DFT results

Task: estimate the r²SCAN result for cubic Ac₃PbC [Pm3̄m, No. 221].
Answer: bulk elastic modulus 53 GPa

Q: What does r²SCAN+U give for monoclinic Ba₂SrY₂Cu₂PtO₁₀ [C2/m, No. 12]?
A: The ρ is 6.73 g/cm3 and the signed distance to the hull of all other phases (positive above) is -7 meV atom⁻¹.

Q: What does r²SCAN+U give for triclinic La₄MgMo₂O₁₂ [P1̄, No. 2]?
A: The ρ is 6.66 g/cm3 and the signed distance to the hull of all other phases (positive above) is 21 meV atom⁻¹.

Q: What does BSE on r²SCAN give for rhombohedral CaAg₂(CO₃)₂ [R3̄, No. 148]?
A: The C K-edge XLD is 24.20 Mb and the E_CBM − E_peak for the first C K-edge XANES peak (BSE) is 2.5 eV.

Q: What does r²SCAN give for hexagonal TmTaB₄ [P6/mmm, No. 191]?
A: The photon-energy span of the hyperbolic band is 0.00 eV, the metric chroma (C*) is 3, the CIE 1976 lightness (L*) is 77.4, the color coordinate a* is 1, the b* is 3 and the smallest principal plasma frequency ħω_p is 3.75 eV.

Q: What does GGA-PBEsol give for tetragonal TbScGe [I4/mmm, No. 139]?
A: The average volume per atom is 22.5 Å³/atom.

Q: What does r²SCAN give for trigonal CBTSe [P3₁21, No. 152]?
A: The net magnetic moment μ is 0.00 μ_B/atom.

Task: estimate the r²SCAN+DMFT at 600 K with U = 5.7 eV, J = 0.76 eV and a fixed double counting result for NbMn₂ Laves phase (u: 5.7, j: 0.76, double counting: fixed, bands: r2scan, kelvin: 600, wavelength: 5000).
Answer: band gap in the paramagnetic state (DMFT optics) 0.0 eV, R(5000 nm) from DMFT 85 %, α_DMFT(λ = 5000 nm) 30.1 per μm, ratio of DMFT to DFT optical spectral weight up to 0.5 eV 93 %, α_sol (flat metal surface, DMFT) 32.8 % and DMFT luminous transmittance of a 10 nm thick metallic film 12 %